{"compound": "Si0.5Ge0.5 biaxially strained to match the underlying Si(001) substrate", "system": "Ge atom (bonded to 3 Si at 2.41 to 2.56 Å; 2.1 Å from the defect's centre; 0.7 Å into the Si0.5Ge0.5 from the interface) at a Si vacancy (charge 0; 2.1 Å into the Si0.5Ge0.5 from the interface) in a stack", "method": "PBEsol ΔSCF on HSE06 geometries", "remark": "atoms' shifts narrowly missed their lab check; one small model of the interface", "Ge 2p BE shift vs. the same atom without the defect [eV]": -0.27, "Ge 2p binding-energy shift excluding final-state screening, vs. the same atom with no defect [eV]": 0.05, "ΔE_B^final(Ge 2p), screening term only, vs. the same atom without the defect [eV]": -0.32}
{"compound": "cubic Y2O3", "space_group": "#206", "system": "Si_{Y}–Ge_{Y} center, charge 0, on the Y site with 6 O at 2.25 to 2.33 Å and the Y site with 6 O at 2.28 Å, atom: Ge with 3 O at 1.89 to 2.04 Å, part of the defect", "method": "PBEsol ΔSCF on r2SCAN geometries", "remark": "such values missed their lab check", "Ge 2p core-level binding energy shift relative to substitutional Ge on the Y site in charge state +1 [eV]": -1.62}
{"compound": "pseudomorphic Ge on Si(001)", "system": "Ge atom (bonded to 2 Si at 2.41 to 2.57 Å and 2 Ge at 2.44 Å; 4.2 Å from the defect's centre; 0.6 Å into the Ge from the interface) at interstitial H (charge -1; 1.9 Å into the Si from the interface) in a stack", "method": "PBEsol ΔSCF on HSE06 geometries", "remark": "atoms' shifts narrowly missed their lab check; one small model of the interface", "ΔBE(Ge 2p) vs. the interior mean of defect-free Ge [eV]": -0.55, "initial-state Ge 2p CLS vs. the mean line of the defect-free Ge interior [eV]": -0.53, "Ge 2p XPS shift, screening part (ref. average peak position inside defect-free germanium) [eV]": -0.02}
{"compound": "Ge(001)–GeO2 interface", "system": "Ge atom (bonded to 3 Ge at 2.53 to 2.62 Å; 0.0 Å from the defect's centre; 1.1 Å into the Ge from the interface) at a Ge dangling bond (backed by three Ge) (charge -1; 1.1 Å into the Ge from the interface) in a stack", "method": "PBEsol ΔSCF on HSE06 geometries", "remark": "atoms' shifts narrowly missed their lab check; one small model of the interface", "Ge 2p BE shift vs. the same atom without the defect [eV]": -0.69, "Ge 2p binding-energy shift excluding final-state screening, vs. the same atom with no defect [eV]": -0.61, "ΔE_B^final(Ge 2p), screening term only, vs. the same atom without the defect [eV]": -0.08}